Computed values

1. SrPuN2 [R-3m]: r²SCAN local magnetic moment on Pu 3.78 Bohr magnetons, local magnetic moment on N -0.20 Bohr magnetons
2. TlIn2Br4 [C2/m]: r2SCAN+rVV10 cell volume per atom 35.8 A^3/atom
3. Fe2RuGe [Pmmm]: r²SCAN ρλ along the worst axis 98.8 ×10⁻¹⁶ Ω m²
4. Zr5Nb [P-62m]: r²SCAN σ_abs/V for a small spherical nanoparticle in water at λ = 400–700 nm 12 μm²/μm³, σ_abs/V for a small spherical nanoparticle in water at λ = 700–1350 nm 3.5 μm²/μm³
5. LaCuO3 [Ama2]: HSE calculated band-gap energy 2.43 eV
6. Co5Si [Cmmm]: r²SCAN width of the energy range where the principal components of Re ε differ in sign 0.00 eV, average interband ε₂ between 800 and 2500 nm 35
7. Ni8ZnP2 [P-1]: r²SCAN σ_abs/V for a small spherical nanoparticle in water at λ = 400–700 nm 19 μm²/μm³, σ_abs/V for a small spherical nanoparticle in water at λ = 700–1350 nm 5.0 μm²/μm³
8. La3FeBi [Amm2]: r2SCAN+rVV10 NN Fe–Fe separation 2.29 angstrom, nearest-neighbour bond length d(La–Fe) 2.47 angstrom, nearest-neighbour bond length d(La–Bi) 3.35 angstrom